Computed values

HfPdAl (P-62c); r²SCAN; D(E$_{F}$) with spin-orbit interaction: 0.41 per eV per atom
orthorhombic Al$_{4}$AuBa$_{2}$Pt (Amm2); r²SCAN; aluminum 3p occupation number per atom: 2.5; occupied Al 3p band center relative to the Fermi level: -2.84 eV
BaCa2Ga (Cmcm); r²SCAN; magnetic moment on the barium atom: 0.09 μ_B; magnetic moment on the calcium atom: 0.06 μ_B
trigonal Cs$_{3}$Cm(PO$_{4}$)$_{2}$ (P$\bar{3}$m1); r²SCAN; total magnetic moment: 0.00 μB per formula unit
rhombohedral ScSn$_{4}$V$_{6}$ (R$\bar{3}$m); r²SCAN; EFG tensor eigenvalue V$_{zz}$ for Sc: -2.42 ×10²¹ V/m²; asymmetry parameter of the electric field gradient at Sc: 0.02; magnitude of C$_{Q}$(Sc): 12.9 MHz; highest ν$_{NQR}$(Sc): 2.76 MHz; EFG tensor eigenvalue V$_{zz}$ for V: -4.85 ×10²¹ V/m²; asymmetry parameter of the electric field gradient at V: 0.20
GdRhPt (Imma); r²SCAN; ħω_p: 4.00 eV; √⟨v_F²⟩: 3.79 ×10⁵ m/s; interconnect figure of merit ρλ: 12.8 ×10⁻¹⁶ Ω m²; lowest Drude plasma frequency: 3.86 eV; highest plasma frequency ω$_{p}$ in any direction: 4.21 eV; ρλ along the most favorable axis: 12.3 ×10⁻¹⁶ Ω m²
tetragonal BeRh$_{4}$Si$_{2}$ (P4/mmm); r²SCAN; real part ε$_{1}$ of the complex permittivity for 633 nm light: -3.0; ε″(633 nm): 15
orthorhombic ClCrO$_{4}$Sr$_{2}$ (Pbcm); r2SCAN+U; saturation magnetization: 0.084 T
V2Ru3Ir3 (P-6m2); r²SCAN; CIELAB lightness L*: 85; CIELAB a* (+ red, − green): 0.00; yellowness (b*): -4; C* (CIELAB color): 4
SrYPt2Zn2 (P-3m1); r²SCAN; first-neighbor distance r(Pt–Zn): 2.54 Å; first-neighbor distance r(Y–Pt): 3.02 Å; first-neighbor distance r(Sr–Zn): 3.36 Å
RbCuIrCl6 (C2); r2SCAN+rVV10; saturation magnetization: 0.048 T
KLi2RhF6 (C2/c); r²SCAN; EFG tensor eigenvalue V$_{zz}$ for K: -2.80 ×10²¹ V/m²; asymmetry parameter of the electric field gradient at K: 0.73; magnitude of C$_{Q}$(K): 4.08 MHz; highest ν$_{NQR}$(K): 2.21 MHz; EFG tensor eigenvalue V$_{zz}$ for Li: 0.047 ×10²¹ V/m²; asymmetry parameter of the electric field gradient at Li: 0.80
monoclinic CuIr$_{2}$Rh$_{6}$ (C2/m); r²SCAN; average QTAIM atomic volume of Rh: 13.6 Å³; average QTAIM atomic volume of Ir: 15.6 Å³; average QTAIM atomic volume of Cu: 10.1 Å³
tetragonal ClI$_{5}$NbRb$_{2}$ (I4mm); r2SCAN+rVV10; E$_{f}$: -1.25 eV atom⁻¹
HfV2 (I4122); r²SCAN; D(E$_{F}$) with spin-orbit interaction: 1.24 per eV per atom; cohesive energy per atom with spin-orbit coupling (SOC): 5.07 eV atom⁻¹
triclinic I$_{2}$PdTe (P$\bar{1}$); r2SCAN+rVV10; C44: 10.1 GPa; C55: 15.1 GPa; C66: 15.0 GPa; C14: 0.1 GPa; C15: -7.2 GPa; C16: -9.1 GPa